Compound; Case; Theory; Remark; ETS (vs. free gas + empty glass) [eV]
a-Si:H with 10 at.% H (H12Si108 model); reaction Si-Si + HCl → Si-Cl + H-Si of one molecule with one Si-Si bond, at one 2.33 Å bond picked for a low transition state, with the attacked Si bonded to 4 Si, and the leaving Si to 4 Si at angles of 89°, 111° and 134° to the bond; r²SCAN+rVV10; "barely checked against measurements; a learned potential made the glass; other bonds change too; some cells of the glass have a lower form; probably about 0.2 eV too low, to judge by coupled cluster on molecules"; 0.20